Calculations on Ir at the Hf position in monoclinic HfO$_{2}$ (charge +2, spin 3/2, about C1 symmetry, nucleus: O with 1 Ir at 1.93 Å and 2 Hf at 2.13 Å, 1.93 Å from the atom with the most spin) with HSE06 (remark: the ground state is unsure) yield a ¹⁷O hyperfine coupling (A$_{xx}$ + A$_{yy}$ + A$_{zz}$)/3 of -4.79 MHz, a uniaxial hyperfine constant b of the oxygen-17 nucleus (A∥ = a + 2b) of -6.43 MHz, a ¹⁷O quadrupole coupling constant of -5.56 MHz, an EFG asymmetry parameter η of 0.18, a net unpaired spin inside the atomic Voronoi polyhedron of 0.132 electrons and an integrated s spin density inside the atomic PAW sphere of 0.002 electrons.

With HSE06, we obtain for Zn on Al's site next to a vacancy of O in alpha-Al2O3 in R-3c (charge +2, spin 1/2, about C1 symmetry, nucleus: O with 4 Al at 1.86 to 1.98 Å, 2.69 Å from the atom with the most spin, mean of 2 alike) a ¹⁷O hyperfine coupling (A$_{xx}$ + A$_{yy}$ + A$_{zz}$)/3 of -2.83 MHz, a uniaxial hyperfine constant b of the oxygen-17 nucleus (A∥ = a + 2b) of -4.13 MHz, a ¹⁷O quadrupole coupling constant of 1.90 MHz, an EFG asymmetry parameter η of 0.64, a net unpaired spin inside the atomic Voronoi polyhedron of 0.023 electrons and an integrated s spin density inside the atomic PAW sphere of 0.001 electrons.

With PBEsol on HSE06 geometries, we obtain for Y at the Zr position in m-ZrO$_{2}$ (charge 0, spin 1/2, about C1 symmetry, nucleus: O with 3 Zr at 2.05 to 2.17 Å, 2.77 Å from the atom with the most spin) (remark: a lower, rearranged state exists) a ¹⁷O hyperfine coupling (A$_{xx}$ + A$_{yy}$ + A$_{zz}$)/3 of -6.05 MHz, a uniaxial hyperfine constant b of the oxygen-17 nucleus (A∥ = a + 2b) of -13.1 MHz, a ¹⁷O quadrupole coupling constant of -1.45 MHz and a net unpaired spin inside the atomic Voronoi polyhedron of 0.085 electrons.

Calculations on Y at the La position next to Sr at the La position in hexagonal La$_{2}$O$_{3}$ in P$\bar{3}$m1 (charge 0, spin 1/2, about C1 symmetry, nucleus: O with 1 Y at 2.24 Å, 1 Sr at 2.45 Å, 2 La at 2.45 to 2.68 Å and 1 O at 2.49 Å, 2.49 Å from the atom with the most spin) with DD-PBE0 on HSE06 geometries (remark: a lower, rearranged state exists) yield a ¹⁷O hyperfine coupling (A$_{xx}$ + A$_{yy}$ + A$_{zz}$)/3 of -42.2 MHz, a uniaxial hyperfine constant b of the oxygen-17 nucleus (A∥ = a + 2b) of -60.5 MHz, a ¹⁷O quadrupole coupling constant of -7.18 MHz and a net unpaired spin inside the atomic Voronoi polyhedron of 0.387 electrons.

Calculations on Li in an interstitial position next to Hf at the Si position in quartz (SiO$_{2}$) in P3$_{2}$21 (charge 0, spin 1/2, about C2 symmetry, nucleus: O with 1 Si at 1.60 Å and 1 Hf at 1.94 Å, 1.94 Å from the atom with the most spin, mean of 2 alike) with PBEsol on HSE06 geometries (remark: this charge is never the stable one) yield a ¹⁷O hyperfine coupling (A$_{xx}$ + A$_{yy}$ + A$_{zz}$)/3 of -13.6 MHz, a uniaxial hyperfine constant b of the oxygen-17 nucleus (A∥ = a + 2b) of -1.02 MHz, a ¹⁷O quadrupole coupling constant of -2.38 MHz and a net unpaired spin inside the atomic Voronoi polyhedron of 0.041 electrons.

Calculations on P at the Si position next to Al at the Si position in zircon-type ZrSiO$_{4}$ (charge +1, spin 1/2, about Cs symmetry, nucleus: O with 1 Si at 1.63 Å and 2 Zr at 2.12 to 2.31 Å, 2.79 Å from the atom with the most spin, mean of 2 alike) with r2SCAN on HSE06 geometries (remark: in a test radical the isotropic part was over 25% off the all-electron value) yield a ¹⁷O hyperfine coupling (A$_{xx}$ + A$_{yy}$ + A$_{zz}$)/3 of -6.76 MHz and a uniaxial hyperfine constant b of the oxygen-17 nucleus (A∥ = a + 2b) of -7.38 MHz.

Calculations on Ir at the Ti position in rutile TiO$_{2}$ (charge +1, spin 1, about D2h symmetry, nucleus: O with 1 Ir at 1.97 Å and 2 Ti at 1.97 to 1.99 Å, 1.97 Å from the atom with the most spin, mean of 4 alike) with HSE06 yield a ¹⁷O hyperfine coupling (A$_{xx}$ + A$_{yy}$ + A$_{zz}$)/3 of -3.93 MHz, a uniaxial hyperfine constant b of the oxygen-17 nucleus (A∥ = a + 2b) of -7.93 MHz, a ¹⁷O quadrupole coupling constant of -5.03 MHz, an EFG asymmetry parameter η of 0.18, a net unpaired spin inside the atomic Voronoi polyhedron of 0.088 electrons and an integrated s spin density inside the atomic PAW sphere of 0.001 electrons.

Calculations on N at the O position next to Mg at the Ga position in monoclinic Ga$_{2}$O$_{3}$ (charge +3, spin 1/2, on the O site with 3 Ga at a mean 1.91 Å and the Ga site with 6 O at a mean 2.00 Å, about C1 symmetry, nucleus: O with 1 N at 1.34 Å and 2 Ga at 2.03 to 2.25 Å, 1.34 Å from the atom with the most spin) with DD-PBE0 on HSE06 geometries yield a ¹⁷O hyperfine coupling (A$_{xx}$ + A$_{yy}$ + A$_{zz}$)/3 of -15.1 MHz, a uniaxial hyperfine constant b of the oxygen-17 nucleus (A∥ = a + 2b) of -26.5 MHz, a ¹⁷O quadrupole coupling constant of -11.8 MHz and a net unpaired spin inside the atomic Voronoi polyhedron of 0.138 electrons.

Calculations on Mo at the Ti position in antiferrodistortive TiSrO$_{3}$ (charge 0, spin 1, about C4h symmetry, nucleus: O with 2 Ti at 1.92 to 1.98 Å and 3 Sr at 2.75 to 2.77 Å, 4.37 Å from the atom with the most spin, mean of 8 alike) with DD-PBE0 on HSE06 geometries (remark: some of the distortion may be the host's own) yield a ¹⁷O hyperfine coupling (A$_{xx}$ + A$_{yy}$ + A$_{zz}$)/3 of -0.11 MHz, a uniaxial hyperfine constant b of the oxygen-17 nucleus (A∥ = a + 2b) of -0.19 MHz, a ¹⁷O quadrupole coupling constant of -0.98 MHz and a net unpaired spin inside the atomic Voronoi polyhedron of 0.003 electrons.

Calculations on the O vacancy next to N at the O position in cubic Y$_{2}$O$_{3}$ (charge +2, spin 1/2, about C1 symmetry, nucleus: O with 4 Y at 2.21 to 2.34 Å, 3.28 Å from the atom with the most spin) with HSE06 yield a ¹⁷O hyperfine coupling (A$_{xx}$ + A$_{yy}$ + A$_{zz}$)/3 of -2.22 MHz, a uniaxial hyperfine constant b of the oxygen-17 nucleus (A∥ = a + 2b) of -2.02 MHz, a ¹⁷O quadrupole coupling constant of -0.89 MHz, an EFG asymmetry parameter η of 0.43, a net unpaired spin inside the atomic Voronoi polyhedron of 0.011 electrons and a p-projected spin magnetization within the atom's PAW sphere of 0.010 electrons.

With r2SCAN on HSE06 geometries, we obtain for F on O's site next to interstitial H in HfSiO4 in I41/amd (charge -1, spin 1/2, about C1 symmetry, nucleus: O with 1 Si at 1.67 Å and 2 Hf at 2.09 to 2.14 Å, 4.73 Å from the atom with the most spin) (remark: this charge is never the stable one; in a test radical the isotropic part was over 25% off the all-electron value) a ¹⁷O hyperfine coupling (A$_{xx}$ + A$_{yy}$ + A$_{zz}$)/3 of -9.15 MHz and a uniaxial hyperfine constant b of the oxygen-17 nucleus (A∥ = a + 2b) of -0.98 MHz.

With HSE06, we obtain for Rh at the Ge position in rutile GeO$_{2}$ (charge +1, spin 1, about D2h symmetry, nucleus: O with 2 Ge at 1.90 to 1.91 Å and 1 Rh at 1.92 Å, 1.92 Å from the atom with the most spin, mean of 2 alike) a ¹⁷O hyperfine coupling (A$_{xx}$ + A$_{yy}$ + A$_{zz}$)/3 of -3.20 MHz, a uniaxial hyperfine constant b of the oxygen-17 nucleus (A∥ = a + 2b) of -7.51 MHz, a ¹⁷O quadrupole coupling constant of 7.19 MHz, an EFG asymmetry parameter η of 0.48, a net unpaired spin inside the atomic Voronoi polyhedron of 0.104 electrons and an integrated s spin density inside the atomic PAW sphere of 0.001 electrons.

With r2SCAN on HSE06 geometries, we obtain for N at the O position next to Al at the Hf position in ordered Hf$_{0.5}$Zr$_{0.5}$O$_{2}$ in Pc (polar orthorhombic phase, Hf and Zr in alternate (001) planes, charge +3, spin 1/2, on the O site with 2 Hf and 1 Zr at a mean 2.11 Å, about C1 symmetry, nucleus: O with 1 Al at 1.89 Å, 1 Hf at 2.15 Å and 2 Zr at 2.23 to 2.28 Å, 2.61 Å from the atom with the most spin) (remark: in a test radical the isotropic part was over 25% off the all-electron value) a ¹⁷O hyperfine coupling (A$_{xx}$ + A$_{yy}$ + A$_{zz}$)/3 of -1.37 MHz and a uniaxial hyperfine constant b of the oxygen-17 nucleus (A∥ = a + 2b) of -2.15 MHz.

With DD-PBE0 on HSE06 geometries, we obtain for Ag on Zn's site next to Mg on Zn's site in wurtzite ZnO in P63mc (charge 0, spin 1/2, about C1 symmetry, nucleus: O with 1 Mg at 1.92 Å, 2 Zn at 1.97 to 1.99 Å and 1 Ag at 2.09 Å, 2.09 Å from the atom with the most spin) a ¹⁷O hyperfine coupling (A$_{xx}$ + A$_{yy}$ + A$_{zz}$)/3 of -19.6 MHz, a uniaxial hyperfine constant b of the oxygen-17 nucleus (A∥ = a + 2b) of -24.0 MHz, a ¹⁷O quadrupole coupling constant of -2.77 MHz and a net unpaired spin inside the atomic Voronoi polyhedron of 0.141 electrons.

With PBEsol on HSE06 geometries, we obtain for Al on Sn's site next to Ta on Sn's site in rutile SnO2 in P42/mnm (charge +1, spin 1/2, about Cs symmetry, nucleus: O with 1 Al at 1.93 Å and 2 Sn at 2.10 Å, 2.7 Å from the atom with the most spin, mean of 2 alike) a ¹⁷O hyperfine coupling (A$_{xx}$ + A$_{yy}$ + A$_{zz}$)/3 of -3.83 MHz, a uniaxial hyperfine constant b of the oxygen-17 nucleus (A∥ = a + 2b) of -11.9 MHz, a ¹⁷O quadrupole coupling constant of 4.92 MHz and a net unpaired spin inside the atomic Voronoi polyhedron of 0.078 electrons.

With DD-PBE0 on HSE06 geometries, we obtain for the Mg vacancy next to Ti at the Mg position in MgO (charge +1, spin 1/2, about Cs symmetry, nucleus: O with 6 Mg at 2.08 to 2.15 Å, 2.96 Å from the atom with the most spin) (remark: HSE06, which gave the structure, may spread the hole too far) a ¹⁷O hyperfine coupling (A$_{xx}$ + A$_{yy}$ + A$_{zz}$)/3 of -1.57 MHz, a uniaxial hyperfine constant b of the oxygen-17 nucleus (A∥ = a + 2b) of -3.19 MHz, a ¹⁷O quadrupole coupling constant of -0.57 MHz and a net unpaired spin inside the atomic Voronoi polyhedron of 0.016 electrons.